Calculated properties

formula & symmetry & method & result \\
\hline
Sr2Ca6Mn8O23 & Pmm2 & r²SCAN+U & V$_{zz}$ at the Sr nucleus 7.33 ×10²¹ V/m²; η$_Q$(Sr) 0.44; abs(C$_Q$) for Sr 54.0 MHz; highest NQR transition frequency for Sr 8.87 MHz \\
Magnéli phase V$_7$O$_{13}$ & - & r²SCAN+U & computed full band gap of the gapped spin channel 2.87 eV \\
Cs$_2$(SH)Cl & P4/nmm & r²SCAN+rVV10 & CBM effective mass 0.53 m₀ \\
ordered LiAgAuIn$_{0.5}$Al$_{0.5}$ & P$\bar{4}$m2 & r²SCAN & 4d-projected local density of states at the Fermi level per eV per silver atom 0.051; 5d-projected local density of states at the Fermi level per eV per gold atom 0.079; 5s-projected local density of states at the Fermi level per eV per indium atom 0.080; 5p-projected local density of states at the Fermi level per eV per indium atom 0.58; 3p-projected local density of states at the Fermi level per eV per aluminum atom 0.53 \\
Sc$_{11}$Os$_4$ & Fm$\bar{3}$m & r²SCAN & bulk modulus 107 GPa \\
TlAg$_2$F$_6$ & P2$_1$/c & r²SCAN & Bader partial charge averaged over Tl sites 1.91 e; Bader partial charge averaged over Ag sites 1.08 e; Bader partial charge averaged over F sites -0.68 e \\
Na$_5$MnI$_8$ & Cmmm & r²SCAN+U+rVV10 & abs(m$_{spin}$) on Mn (SOC) 4.37 Bohr magnetons; total spin magnetization with SOC 4.09 μB per formula unit \\
Li$_2$CaTa$_2$O$_7$ & I4/mmm & r²SCAN & V$_{zz}$ at the Li nucleus 0.24 ×10²¹ V/m²; η$_Q$(Li) 0.00; abs(C$_Q$) for Li 0.235 MHz; highest NQR transition frequency for Li 0.118 MHz; V$_{zz}$ at the Ca nucleus 0.121 ×10²¹ V/m²; η$_Q$(Ca) 0.00 \\
MgHf$_2$C & R$\bar{3}$m & r²SCAN & V$_{zz}$ at the Mg nucleus -2.17 ×10²¹ V/m²; η$_Q$(Mg) 0.00; abs(C$_Q$) for Mg 10.5 MHz; highest NQR transition frequency for Mg 3.14 MHz; V$_{zz}$ at the Hf nucleus 16.2 ×10²¹ V/m²; η$_Q$(Hf) 0.00 \\
Na4Tl3CoO8 & R-3m & r²SCAN with spin–orbit coupling & VB spin splitting 0.00 meV; valence-band spin-splitting coefficient α 0.00 eV Å; spin splitting of the conduction band 0.00 meV; spin-splitting coefficient α$_{CB}$ 0.00 eV Å \\
LaPd$_4$As$_2$ & P4$_2$/mnm & r²SCAN & unscreened free-carrier plasma energy ħω_p 3.61 eV; minimum Drude plasma frequency over polarization directions 2.94 eV; lowest plasmon frequency 13.43 eV; quasi-static Q$_{LSPR}$ (−ε$_1$/ε$_2$) at 633 nm 0.16; solar absorptance at zero transmittance 44 %; visible transmittance T$_{vis}$ at a film thickness of 10 nm 30 % \\
SmMgGa & P-62m & r²SCAN & volume-normalised absorption cross-section of a small spherical particle in water over 400–700 nm 16 μm²/μm³; volume-normalised absorption cross-section of a small spherical particle in water over 700–1350 nm 3.6 μm²/μm³ \\